{"formula": "ThFe2GaC", "sg": "Cmcm", "xc": "r2SCAN meta-GGA", "largest site-resolved magnetic moment [μB]": 2.36, "magnetic polarization J [T]": 0.00, "abs(P(E_F)) [%]": 0.00, "ferromagnetic stabilization energy relative to the lowest competing magnetic order [meV per magnetic atom]": -109}
{"formula": "HfMo2O6", "sg": "P42/mnm, no. 136", "xc": "r2SCAN meta-GGA", "largest site-resolved magnetic moment [μB]": 1.13, "magnetic polarization J [T]": 0.44, "abs(P(E_F)) [%]": 100, "ferromagnetic stabilization energy relative to the lowest competing magnetic order [meV per magnetic atom]": 27}
{"formula": "MnAl3N4", "sg": "Cm", "xc": "r2SCAN meta-GGA", "largest site-resolved magnetic moment [μB]": 3.23, "magnetic polarization J [T]": 0.54, "abs(P(E_F)) [%]": 100, "ferromagnetic stabilization energy relative to the lowest competing magnetic order [meV per magnetic atom]": 44}
{"formula": "Y2FeC", "sg": "C2/m, no. 12", "xc": "r2SCAN meta-GGA", "remark": "the magnetic order is undecided", "largest site-resolved magnetic moment [μB]": 2.57, "magnetic polarization J [T]": 0.29, "abs(P(E_F)) [%]": 72}
{"formula": "Fe2Co3Sn", "sg": "P-3m1, no. 164", "xc": "r2SCAN meta-GGA", "largest site-resolved magnetic moment [μB]": 3.16, "magnetic polarization J [T]": 1.68, "abs(P(E_F)) [%]": 82, "ferromagnetic stabilization energy relative to the lowest competing magnetic order [meV per magnetic atom]": 76}
{"formula": "Bi7CoAl4O18", "sg": "P1, no. 1", "xc": "r²SCAN+rVV10", "largest site-resolved magnetic moment [μB]": 2.70, "magnetic polarization J [T]": 0.00}
{"formula": "Mn4O5(OH)3", "sg": "P-1, no. 2", "xc": "r²SCAN+U", "remark": "the magnetic order is undecided", "largest site-resolved magnetic moment [μB]": 3.31, "magnetic polarization J [T]": 0.00, "ferromagnetic stabilization energy relative to the lowest competing magnetic order [meV per magnetic atom]": -15.4}
{"formula": "VAs", "sg": "P63/mmc", "xc": "r²SCAN+rVV10", "largest site-resolved magnetic moment [μB]": 1.53, "magnetic polarization J [T]": 0.00, "abs(P(E_F)) [%]": 0.00, "ferromagnetic stabilization energy relative to the lowest competing magnetic order [meV per magnetic atom]": -94}
{"formula": "Mn3Au4O8", "sg": "P2/m, no. 10", "xc": "r²SCAN+U", "remark": "the magnetic order is undecided", "largest site-resolved magnetic moment [μB]": 2.85, "magnetic polarization J [T]": 0.00, "abs(P(E_F)) [%]": 0.00, "ferromagnetic stabilization energy relative to the lowest competing magnetic order [meV per magnetic atom]": -3.6}
{"formula": "Sc2GaTiO6", "sg": "P63/mmc, no. 194", "xc": "r²SCAN+U", "largest site-resolved magnetic moment [μB]": 0.61, "magnetic polarization J [T]": 0.00, "ferromagnetic stabilization energy relative to the lowest competing magnetic order [meV per magnetic atom]": -18}
{"formula": "MnFeCo2", "sg": "Fm-3m, no. 225", "xc": "r2SCAN meta-GGA", "largest site-resolved magnetic moment [μB]": 3.14, "magnetic polarization J [T]": 2.31, "abs(P(E_F)) [%]": 29, "ferromagnetic stabilization energy relative to the lowest competing magnetic order [meV per magnetic atom]": 243}
{"formula": "Ti2WO6", "sg": "Pmn21, no. 31", "xc": "r²SCAN+U", "largest site-resolved magnetic moment [μB]": 0.86, "magnetic polarization J [T]": 0.00, "ferromagnetic stabilization energy relative to the lowest competing magnetic order [meV per magnetic atom]": -139}
{"formula": "Li2AlV3S8", "sg": "C2/m, no. 12", "xc": "r2SCAN meta-GGA", "largest site-resolved magnetic moment [μB]": 1.32, "magnetic polarization J [T]": 0.19, "abs(P(E_F)) [%]": 100, "ferromagnetic stabilization energy relative to the lowest competing magnetic order [meV per magnetic atom]": 5.7}
{"formula": "NaNi2In3O7", "sg": "R-3m, no. 166", "xc": "r²SCAN+U", "largest site-resolved magnetic moment [μB]": 1.46, "magnetic polarization J [T]": 0.00, "abs(P(E_F)) [%]": 0.00, "ferromagnetic stabilization energy relative to the lowest competing magnetic order [meV per magnetic atom]": -101.5}
{"formula": "MgFeMoO4", "sg": "Imm2, no. 44", "xc": "HSE06 hybrid DFT", "largest site-resolved magnetic moment [μB]": 3.79, "magnetic polarization J [T]": 0.00}
{"formula": "Pr2CoNiC2", "sg": "I41/amd, no. 141", "xc": "r2SCAN meta-GGA", "remark": "4f moments left out", "largest site-resolved magnetic moment [μB]": 1.23, "magnetic polarization J [T]": 0.10, "abs(P(E_F)) [%]": 6, "ferromagnetic stabilization energy relative to the lowest competing magnetic order [meV per magnetic atom]": 7}